{"formula": "amorphous Ga-Zn oxide (Ga:Zn = 5:1)", "case": "Ga atom (bonded to 4 O; 2.39 Å from the defect) at interstitial H (charge -1; as a hydroxyl; nearest metals Ga at 2.4 Å, Zn at 2.5 Å, Zn at 2.5 Å, Ga at 2.6 Å and Ga at 2.7 Å)", "xc": "LAK on r2SCAN geometries", "remark": "such values missed their lab check; a learned potential made the glass; metals trap two of the electrons; includes a lasting rearrangement of the glass", "NQCC C_Q for Ga-71 [MHz]": 13.1}
{"formula": "amorphous In-Ga oxide (In:Ga = 1:2)", "case": "Ga atom (with a share of the trapped electrons; neighbours O at 1.92, 1.94, 2.00 and 2.04 Å; nearest metal Ga at 2.49 Å; 3.25 Å from the defect) at interstitial H (charge -1; as a hydroxyl; nearest metals Ga at 2.4 Å, In at 2.6 Å, Ga at 2.7 Å, Ga at 2.8 Å and Ga at 3.1 Å)", "xc": "LAK on r2SCAN geometries", "remark": "such values missed their lab check; a learned potential made the glass; metals trap two of the electrons, and in HSE06 such forms are almost never as stable as charge +1; includes a lasting rearrangement of the glass", "NQCC C_Q for Ga-71 [MHz]": -14.7, "asymmetry parameter η of the electric field gradient tensor": 0.21}
{"formula": "amorphous Ga-Zn mixed oxide with a molar Ga-to-Zn ratio of 1:1", "case": "Ga atom (bonded to 4 O; 3.99 Å from the defect) at an O vacancy holding two H (charge 0; as two H on metals; the missing O was bonded to 2 Ga and 1 Zn; nearest metals Ga at 1.8 Å, Ga at 2.1 Å, Zn at 2.1 Å, Ga at 3.5 Å and Zn at 3.7 Å)", "xc": "r²SCAN", "remark": "such values missed their lab check; a learned potential made the glass", "NQCC C_Q for Ga-71 [MHz]": 13.1, "asymmetry parameter η of the electric field gradient tensor": 0.14}
{"formula": "amorphous mixed oxide of indium, gallium and zinc in the atomic proportions 1:4:1", "case": "Ga atom (bonded to 5 O; 3.40 Å from the defect) at an O vacancy holding two H (charge 0; as two H on metals; the missing O was bonded to 3 Ga and 1 Zn; nearest metals Ga at 1.7 Å, Ga at 2.0 Å, Ga at 2.4 Å, Zn at 2.7 Å and Ga at 3.5 Å)", "xc": "HSE06 on r2SCAN geometries", "remark": "such values missed their lab check; a learned potential made the glass", "NQCC C_Q for Ga-71 [MHz]": 19.7}
{"formula": "amorphous Ga-Zn oxide (Ga:Zn = 2:1)", "case": "Ga atom (bonded to 4 O; 3.54 Å from the defect) at an O vacancy with one H 3.4 Å away (charge +1; as H on metal; the missing O was bonded to 2 Ga and 1 Zn; the metals nearest to the vacant site are Ga at 1.7 Å, Ga at 2.0 Å, Zn at 2.1 Å, Ga at 3.3 Å and Zn at 3.4 Å)", "xc": "HSE06 on r2SCAN geometries", "remark": "such values missed their lab check; a learned potential made the glass", "NQCC C_Q for Ga-71 [MHz]": -21.8}
{"formula": "amorphous In-Ga mixed oxide with a molar In-to-Ga ratio of 1:5", "case": "Ga atom (bonded to 4 O; 3.35 Å from the defect) at interstitial H (charge -1; as a hydroxyl; nearest metals Ga at 2.6 Å, In at 2.7 Å, Ga at 2.8 Å, Ga at 2.9 Å and Ga at 3.2 Å)", "xc": "LAK on r2SCAN geometries", "remark": "such values missed their lab check; a learned potential made the glass; metals trap two of the electrons, and in HSE06 such forms are almost never as stable as charge +1; includes a lasting rearrangement of the glass; the sign means little, as η is near 1", "NQCC C_Q for Ga-71 [MHz]": 15.2}
{"formula": "amorphous In-Ga-Zn oxide (In:Ga:Zn = 2:3:1)", "case": "Ga atom (bonded to 4 O at 1.82 to 1.89 Å), defect-free, quenched sample 3", "xc": "HSE06 on r2SCAN geometries", "remark": "such values missed their lab check; a learned potential made the glass", "NQCC C_Q for Ga-71 [MHz]": 17.2}
{"formula": "a-Ga2O3", "case": "Ga atom (bonded to 4 O; to 5 O without the defect; 3.84 Å from the defect) at an O vacancy (charge 0; the missing O was bonded to 4 Ga; nearest metals Ga at 1.2 Å, Ga at 1.7 Å, Ga at 2.2 Å, Ga at 2.5 Å and Ga at 3.5 Å)", "xc": "LAK on r2SCAN geometries", "remark": "such values missed their lab check; a learned potential made the glass", "NQCC C_Q for Ga-71 [MHz]": 22.9}